{"compound": "Ta4AlC3", "space_group": "P63/mmc", "method": "LDA", "density of states within about 0.4 eV of the Fermi level [states/eV per atom]": 0.317}
{"compound": "InNiSb", "space_group": "F-43m", "method": "PBEsol", "remark": "doubtful", "density of states within about 0.4 eV of the Fermi level [states/eV per atom]": 0.349}
{"compound": "Co2NiAl", "space_group": "R3m", "system": "Ru on the Co site (RuCo) (next to 9 Co and 3 Ni), 25% Ru", "method": "r2SCAN", "density of states within about 0.4 eV of the Fermi level [states/eV per atom]": 0.822, "spin polarisation near the Fermi level [%]": -24.55, "net spin moment of the cell [μB]": 5.964, "largest spin moment on one atom [μB]": 2.030}
{"compound": "MgAg2In", "space_group": "Fm-3m", "system": "Cd substituting for Ag, 1 in 16", "method": "PBEsol", "remark": "doubtful", "density of states within about 0.4 eV of the Fermi level [states/eV per atom]": 0.254}
{"compound": "Cs2TcFCl5", "space_group": "I4mm", "method": "r2SCAN+SOC", "remark": "doubtful: the average over energy may be far from the value at the Fermi level itself, and can even change the other way", "density of states within about 0.4 eV of the Fermi level [states/eV per atom]": 0.869}
{"compound": "Hf2CoNi", "space_group": "P4/mmm", "system": "Ti on the Hf site (TiHf), 1 in 16", "method": "r2SCAN+SOC", "density of states within about 0.4 eV of the Fermi level [states/eV per atom]": 0.932}
{"compound": "Ti3Bi", "space_group": "C2", "system": "neutral Bi monovacancy (VBi), 32-atom cell", "method": "MVS", "density of states within about 0.4 eV of the Fermi level [states/eV per atom]": 0.947}
{"compound": "HfTa2Nb2C5", "space_group": "R-3m", "system": "Ti on the Ta site (TiTa), 1 in 8", "method": "PBEsol", "density of states within about 0.4 eV of the Fermi level [states/eV per atom]": 0.297}
{"compound": "VCu5Al2", "space_group": "Pmmm", "system": "neutral Cu monovacancy (v_{Cu}) (next to 4 Al, 2 Cu and 2 V), 32-atom cell", "method": "HSE06", "density of states within about 0.4 eV of the Fermi level [states/eV per atom]": 0.196, "net spin moment of the cell [μB]": 0.000, "largest spin moment on one atom [μB]": 2.445}
{"compound": "Y3Ir2AgIn3", "space_group": "P31m", "method": "r2SCAN+rVV10", "density of states within about 0.4 eV of the Fermi level [states/eV per atom]": 0.577}
{"compound": "ordered Ba0.5Ca0.5N2", "space_group": "C2", "method": "HSE06", "density of states within about 0.4 eV of the Fermi level [states/eV per atom]": 0.361}
{"compound": "NbRh", "space_group": "Pmma", "method": "r2SCAN+SOC", "density of states within about 0.4 eV of the Fermi level [states/eV per atom]": 0.866}